Computed values

ordered Mg0.5Zn0.5O [R3m, No. 160], at p = 10 GPa by DFT-r2SCAN => unit-cell edge length a 3.164 angstrom, cell parameter along the c axis 15.37 angstrom, volumetric mass density 4.549 g/cm3, mean nearest-neighbour (NN) spacing 1.926 angstrom, minimum first-shell distance around O 1.920 angstrom, distance from O to its farthest first-shell neighbor 1.945 angstrom
Si2CGe [Pmm2, No. 25] by DFT-PBEsol (remark: doubtful: the k-mesh, or the interpolation on it, may be too coarse) => unit-cell edge length a 3.363 angstrom, b 3.569 angstrom, cell parameter along the c axis 5.120 angstrom, minimum first-shell distance around Ge 2.081 angstrom, distance from Ge to its farthest first-shell neighbor 2.338 angstrom
TeO2 [C2, No. 5] by DFT-PBEsol (remark: doubtful) => unit-cell edge length a 7.057 angstrom, mean nearest-neighbour (NN) spacing 1.932 angstrom
lead tin selenide PbSn2Se3 [P-3m1, No. 164] by DFT-PBEsol => unit-cell edge length a 4.243 angstrom, cell parameter along the c axis 10.40 angstrom, volumetric mass density 6.980 g/cm3, mean nearest-neighbour (NN) spacing 2.989 angstrom
RuCo3 intermetallic [R-3m, No. 166] by DFT-r2SCAN => unit-cell edge length a 2.575 angstrom, cell parameter along the c axis 24.85 angstrom, volumetric mass density 9.705 g/cm3, mean nearest-neighbour (NN) spacing 2.509 angstrom
Ga2CdSiN4 [I-42m, No. 121], at p = 10 GPa by DFT-r2SCAN => unit-cell edge length a 4.593 angstrom, cell parameter along the c axis 8.378 angstrom, volumetric mass density 6.314 g/cm3, mean nearest-neighbour (NN) spacing 1.836 angstrom, mean bond length between the Ga site and its 4 nearest neighbours 1.937 angstrom
fcc Cu by DFT-r2SCAN => unit-cell edge length a 3.575 angstrom, volumetric mass density 9.236 g/cm3, mean nearest-neighbour (NN) spacing 2.528 angstrom, minimum first-shell distance around Cu 2.528 angstrom, distance from Cu to its farthest first-shell neighbor 2.528 angstrom; vs observed: a = 3.6 Å (fcc, 298 K), density = 8900 kg/m³ (300 K)
YTi2Mn3 intermetallic [P4/mmm, No. 123] by DFT-PBEsol => unit-cell edge length a 3.070 angstrom, cell parameter along the c axis 9.451 angstrom, volumetric mass density 6.513 g/cm3, mean nearest-neighbour (NN) spacing 2.607 angstrom
SnTaNbO6 [Cm] by DFT-r2SCAN => unit-cell edge length a 9.935 angstrom, b 3.839 angstrom, cell parameter along the c axis 7.643 angstrom, volumetric mass density 6.065 g/cm3, mean nearest-neighbour (NN) spacing 1.906 angstrom, lattice angle β of the conventional cell 113.4 deg
Pb2SeTe [Pmm2], +1.6% uniaxial strain along [010] by DFT-HSE06 => unit-cell edge length a 4.474 angstrom, b 6.459 angstrom, cell parameter along the c axis 4.573 angstrom, volumetric mass density 7.803 g/cm3, mean nearest-neighbour (NN) spacing 3.059 angstrom, minimum first-shell distance around Pb 2.962 angstrom
YScO3 [Imma] by DFT-HSE06 => unit-cell edge length a 5.601 angstrom, b 8.108 angstrom, cell parameter along the c axis 5.488 angstrom, volumetric mass density 4.847 g/cm3, mean nearest-neighbour (NN) spacing 2.106 angstrom; vs observed: YScO3 (perovskite, Pnma): density = 4.931 g/cm³ (from unit-cell volume)
zirconium titanium oxide ZrTi2O6 [Cm, No. 8] by DFT-r2SCAN => unit-cell edge length a 9.820 angstrom, b 3.653 angstrom, cell parameter along the c axis 6.625 angstrom, volumetric mass density 4.516 g/cm3, mean nearest-neighbour (NN) spacing 1.882 angstrom, lattice angle β of the conventional cell 118.9 deg; vs observed: ZrTi2O6 (srilankite, Pbcn): density = 4.77 g/cm³
beryllium cadmium selenide BeCdSe2 [P-4m2, No. 115], (001) plane strained biaxially by -0.5% by DFT-r2SCAN => unit-cell edge length a 3.896 angstrom, cell parameter along the c axis 5.906 angstrom, volumetric mass density 5.175 g/cm3, mean nearest-neighbour (NN) spacing 2.370 angstrom, minimum first-shell distance around Cd 2.624 angstrom, distance from Cd to its farthest first-shell neighbor 2.624 angstrom
ruthenium germanide Ru5Ge [P2/m, No. 10] by DFT-r2SCAN => unit-cell edge length a 3.774 angstrom, b 3.782 angstrom, cell parameter along the c axis 6.081 angstrom, volumetric mass density 11.61 g/cm3, mean nearest-neighbour (NN) spacing 2.602 angstrom, mean Ge–neighbor distance (12 nearest neighbors) 2.728 angstrom
hafnium zirconium tantalum nitride Hf2ZrTaN4 [P3m1, No. 156] by DFT-r2SCAN => unit-cell edge length a 3.101 angstrom, cell parameter along the c axis 10.98 angstrom, volumetric mass density 12.45 g/cm3, mean nearest-neighbour (NN) spacing 2.233 angstrom
LaFBr2 [P6_3/mmc, No. 194], under uniaxial strain of -0.75% in the [11-20] direction by HSE06+D3 => unit-cell edge length a 4.209 angstrom, cell parameter along the c axis 14.34 angstrom, volumetric mass density 4.825 g/cm3, mean nearest-neighbour (NN) spacing 2.764 angstrom, minimum first-shell distance around F 2.418 angstrom, distance from F to its farthest first-shell neighbor 2.434 angstrom
GaAgCl3Br [P1, No. 1], under uniaxial strain of -1% in the [100] direction by DFT-HSE06 => unit-cell edge length a 6.223 angstrom, cell parameter along the c axis 6.750 angstrom, volumetric mass density 3.010 g/cm3, mean nearest-neighbour (NN) spacing 2.291 angstrom, minimum first-shell distance around Cl 2.192 angstrom, distance from Cl to its farthest first-shell neighbor 2.196 angstrom
Al5In2P3As4 [R3m, No. 160], under uniaxial strain of -1.5% in the [0001] direction by DFT-r2SCAN => unit-cell edge length a 4.053 angstrom, cell parameter along the c axis 68.28 angstrom, volumetric mass density 3.882 g/cm3, mean nearest-neighbour (NN) spacing 2.430 angstrom, minimum first-shell distance around Al 2.341 angstrom, distance from Al to its farthest first-shell neighbor 2.468 angstrom
potassium gold carbide KAuC2 [P4_2/mmc, No. 131], (001) plane strained biaxially by -2.4% by DFT-r2SCAN => unit-cell edge length a 5.027 angstrom, cell parameter along the c axis 7.570 angstrom, volumetric mass density 4.515 g/cm3, mean nearest-neighbour (NN) spacing 1.889 angstrom, minimum first-shell distance around C 1.225 angstrom, distance from C to its farthest first-shell neighbor 1.225 angstrom
In4NSbPAs [Cm, No. 8], under uniaxial strain of -0.75% in the [010] direction by DFT-r2SCAN => unit-cell edge length a 13.73 angstrom, b 4.119 angstrom, cell parameter along the c axis 7.266 angstrom, volumetric mass density 5.759 g/cm3, mean nearest-neighbour (NN) spacing 2.419 angstrom, minimum first-shell distance around P 2.543 angstrom
Cs2PdS2 [Immm] by DFT-r2SCAN => unit-cell edge length a 3.716 angstrom, b 7.561 angstrom, cell parameter along the c axis 10.45 angstrom, volumetric mass density 4.937 g/cm3, mean nearest-neighbour (NN) spacing 2.855 angstrom
hafnium tantalum oxide Hf3TaO [Pm-3m, No. 221] by DFT-r2SCAN => unit-cell edge length a 4.436 angstrom, volumetric mass density 13.94 g/cm3, mean nearest-neighbour (NN) spacing 2.402 angstrom, minimum first-shell distance around Hf 2.218 angstrom, distance from Hf to its farthest first-shell neighbor 2.218 angstrom
Sc4Se3STe2 [C2, No. 5], (010) plane strained biaxially by -1% by DFT-r2SCAN => unit-cell edge length a 6.553 angstrom, b 12.75 angstrom, cell parameter along the c axis 6.553 angstrom, volumetric mass density 4.455 g/cm3, mean nearest-neighbour (NN) spacing 2.666 angstrom, minimum first-shell distance around Te 2.889 angstrom
magnesium aluminum selenide MgAl2Se4 [I-42m, No. 121] by DFT-r2SCAN => unit-cell edge length a 5.462 angstrom, cell parameter along the c axis 11.87 angstrom, volumetric mass density 3.697 g/cm3, mean nearest-neighbour (NN) spacing 2.433 angstrom